Cd₂SSe [P3m1, trigonal], P3m1 configuration, 33% heteroatomic pairs by MACE-MPA-0 (machine-learned potential) => volume 28 Å³ per atom
Fe3TeO6 [R3], +0.75% uniaxial strain along [0001] by DFT-PBE => volume 11 Å³ per atom
Mo₃WS₄Se₄ [P3m1, trigonal], -1.5% axial strain in the [11-20] direction by GFN1-xTB (tight binding) (remark: doubtful: it relaxed to a cell whose proportions differ from the given one's by over 8%) => volume 18 Å³ per atom
ZnSiPAs [P3m1, trigonal] by DFT-PBEsol => volume 20 Å³ per atom
W₂S₃Te [P3m1, trigonal], -1.2% axial strain in the [1-100] direction by PBE+D3(BJ) => volume 19 Å³ per atom
CuPt-ordered InGaAs2 [R3m] by DFT-r2SCAN => volume 26 Å³ per atom
MoNbS₄ [P-6m2, hexagonal], under 1.5 GPa pressure by PBE+D3(BJ) => volume 17 Å³ per atom
GeSi₅ [P3m1, trigonal], (0001) in-plane biaxial strain of +2% by Tersoff (force field) => volume 21 Å³ per atom